First-principles data

| Formula | Symmetry | System | Theory | Result |
|---|---|---|---|---|
| TaNbVW | - | (110) film, approx. thickness 11 Å, Hf instead of the outermost Nb | GGA-PBEsol | nearest-neighbor distance averaged over all atoms 2.686 Å; out-of-plane distance between the outermost atoms 9.200 Å; distance from a substituent to the closest unsubstituted atom of the slab 2.829 Å |
| ScInAl | - | (11-20) film, about 14 Å thick, with Cd for the outermost Al | GGA-PBEsol | nearest-neighbor distance averaged over all atoms 2.840 Å; out-of-plane distance between the outermost atoms 12.44 Å; distance from a substituent to the closest unsubstituted atom of the slab 2.883 Å |
| tetragonal Sr2TcO4 | I4/mmm, #139 | (001) facet, 19.2 Å thick layer | r²SCAN | nearest-neighbor distance averaged over all atoms 2.149 Å; slab thickness d between the centres of the outermost atoms 17.17 Å; shortest interatomic distance 1.925 Å |
| rhombohedral SrAu2Cu | R-3m, #166 | (11-20) facet, 11.1 Å thick layer | r²SCAN | nearest-neighbor distance averaged over all atoms 2.755 Å; slab thickness d between the centres of the outermost atoms 8.889 Å; shortest interatomic distance 2.591 Å |